First-principles data

## ordered Mg0.5Cd0.25Zn0.25O (No. 6), +1.6% biaxial strain in the (001) plane
revPBE+D3(BJ) results
orientationally averaged effective hole mass (harmonic average): 0.873 m₀

## ScGaAl4N6 (Cm)
PBEsol results
remark: doubtful
orientationally averaged effective hole mass (harmonic average): 1.087 m₀

## HfWO5 (No. 107)
r2SCAN results
remark: doubtful
orientationally averaged effective hole mass (harmonic average): 1.614 m₀

## Pb2ZnO3 (No. 71)
PBEsol results
orientationally averaged effective hole mass (harmonic average): 0.260 m₀

## h-BN (No. 194), +1.2% biaxial strain in the (0001) plane
rev-vdW-DF2 results
remark: doubtful
orientationally averaged effective hole mass (harmonic average): 0.956 m₀

## Ga2Al2SbPAs2 (Aem2), -4.5% biaxial strain in the (010) plane
mBJ results
orientationally averaged effective hole mass (harmonic average): 0.257 m₀

## NiTa2O6 (No. 2), +2% biaxial strain in the (001) plane, other dimensions held
PBEsol results
remark: doubtful
orientationally averaged effective hole mass (harmonic average): 4.257 m₀

## ordered Sc0.75Al0.25N (No. 215), +1.5% uniaxial strain along [110]
GLLB-SC results
orientationally averaged effective hole mass (harmonic average): 2.489 m₀